{"formula": "antifluorite Mg2Sn", "xc": "DFT-r2SCAN", "nearest neighbours (Mg–Sn) [Å]": 2.93}
{"formula": "CuZrF6", "sg": "P-1", "xc": "DFT-r2SCAN", "field gradient Vzz (Cu) [×10²¹ V/m²]": -26.9, "field gradient's asymmetry (Cu)": 0.06, "quadrupole coupling size (Cu) [MHz]": 143, "highest NQR line (Cu) [MHz]": 71.7, "field gradient Vzz (Zr) [×10²¹ V/m²]": -8.23, "field gradient's asymmetry (Zr)": 0.09}